Calculated properties

monoclinic Sn6Au3NiPd2 [#12], (110) facet, thickness t = 12.1 Å; DFT-LDA; work function 4.6 eV
PtNi6Zn2 [C2/m], (100) surface, 11.3 Å film; GGA-PBEsol; work function 4.5 eV
MnRhPtAl [F-43m], (110) surface, 6.4 Å film; HLE17; work function 5.0 eV
Y2Pt [Pnma], (001) surface, 8.7 Å film; GGA-PBEsol; work function 2.9 eV
La2SnO, (001) film, about 9 Å thick (on the ordered crystal's own axes), with Pr for the outermost La; r2SCAN meta-GGA; work function 3.5 eV
La3FeC3 [Cmcm], (001) surface, 5.4 Å film; HSE06 hybrid DFT (remark: doubtful); work function 2.3 eV
orthorhombic AlGa2Au3 [#59], (001) facet, thickness t = 15.7 Å; r²SCAN+SOC; work function 4.2 eV
La2O [P4/mmm], (110) surface, 12.8 Å film; BLYP; work function 1.2 eV
Ba2ScO4 [I4/mmm], (100) surface, 8.3 Å film; WC; work function 4.0 eV
orthorhombic MoZrSi [#62], (010) facet, thickness t = 3.5 Å; GGA-PBEsol; work function 3.9 eV
rhombohedral GaPt6Ba2As [#166], (11-20) facet, thickness t = 13.4 Å; r²SCAN+SOC; work function 4.2 eV
cubic Ir6Zr2B [#225], (111) facet, thickness t = 9.3 Å; GGA-PBEsol; work function 5.2 eV
GaAuZr, film, in (11-20) orientation,, t ≈ 9 Å, outermost Au atoms replaced with Ag; HSE06 hybrid DFT; work function 4.4 eV
tetragonal Ta4HfC5 [#87], (100) facet, thickness t = 10.6 Å; HSE06 hybrid DFT (remark: doubtful); work function 3.7 eV
CaCuAs [P-62m], (10-10) surface, 17.5 Å film; MS1 (remark: doubtful); work function 2.3 eV
Ca4In2O [I41/amd], (001) surface, 6.8 Å film; DFT-LDA; work function 3.3 eV
tetragonal AlNiScN [#129], (100) facet, thickness t = 9.9 Å; DFT-LDA; work function 3.7 eV
rhombohedral WTa3C3 [#160], (11-20) facet, thickness t = 4.6 Å; vdW-DF-C09; work function 3.8 eV
InAu4Sc2Mg, film, in (11-20) orientation,, around 12 Å thick, {110} surface in the parent cubic setting, substitutional Sn on the outermost In sites; HSE06 hybrid DFT; work function 4.0 eV
tetragonal In4Rh5Zr [#123], (110) facet, thickness t = 9.2 Å; r2SCAN meta-GGA; work function 4.6 eV
CoTeS, B_S in a sheet, 1 in every 12 substituted; HSE06 hybrid DFT (remark: doubtful); work function 4.7 eV
hexagonal MnNbAs [#189], (10-10) facet, thickness t = 22.3 Å; r2SCAN meta-GGA (remark: not the ground state; doubtful); work function 4.1 eV
triclinic Mo9Ta2 [#2], (001) facet, thickness t = 13.6 Å; r²SCAN+SOC; work function 3.8 eV
tetragonal Zr2Ge [#139], (100) facet, thickness t = 3.9 Å; r2SCAN meta-GGA; work function 3.6 eV
rhombohedral Ni3Nb [#166], (0001) facet, thickness t = 6.4 Å; HSE12; work function 4.9 eV
Co, film, in (0001) orientation,, roughly 10 angstroms thick; HISS (remark: doubtful); work function 4.8 eV
tetragonal Al5Ni4Nb [#123], (101) facet, thickness t = 8.4 Å; r2SCAN meta-GGA; work function 4.4 eV
CaPd4In2, (100) film, about 12 Å thick (on the ordered crystal's own axes); r2SCAN meta-GGA; work function 3.5 eV
tetragonal NbRuO4 [#109], (110) facet, thickness t = 7.2 Å; GGA-PBEsol (remark: doubtful); work function 6.2 eV
hexagonal Bi3Au3Ba [#176], (0001) facet, thickness t = 9.6 Å; HSE06 hybrid DFT; work function 4.0 eV
NiAuSnSb, (11-20) film, about 10 Å thick (on the ordered crystal's own axes); HSE06 hybrid DFT; work function 4.6 eV
Sc5SiSe4, (100) film, about 9 Å thick ({310} on the underlying cubic axes); HSE06 hybrid DFT (remark: doubtful); work function 3.0 eV